When the (111) surface of W (Im-3m) is measured, the work function is 4.6 eV ((111) face, clean substrate before CO adsorption). According to revPBE, the (111) surface of W (Im-3m) (4.6 Å film) (remark: doubtful) has a work function of 3.88 eV.
At the GGA-PBE level, a (100)-oriented VNbS4 surface (Cmmm) (8.2 Å thick film) shows a work function of 5.19 eV.
At the GGA-PBEsol level, P substituting for S in shandite Rh3Sn2S2 (R-3m) (1 in 8) shows a substitution energy of 0.17 eV.
According to PET-OMAD-S (machine-learned potential), In3Al2BN6 (P31m) has an elastic Debye temperature of 534.9 K.
When In (I4/mmm) is measured, the mean surface energy is 0.674 J/m² (high temperature, near melting point). At the DFT-LDA level, a (001)-oriented body-centered tetragonal In surface (9.1 Å thick film) (remark: doubtful: it includes the strain energy of another functional's geometry) shows a surface energy of 0.64 J/m2.
At the r²SCAN level, a sheet of Hf3S3Te2Se (P31m) (1 layer) shows an electron affinity of 4.75 eV.
Experiment gives ZnF2 (phase not stated) a density of 4.95 g/cm³ (tetragonal). According to r²SCAN, ZnF2 (Fm-3m) has a lattice constant a of 4.986 Å, a density of 5.541 g/cm³, a mean distance to the nearest neighbour of 2.159 Å and a mean distance from Zn to its 8 nearest neighbours of 2.159 Å.
At the GGA-PBEsol level, Ge3Si6C (Cm) shows a volume of 18.8 Å³/atom.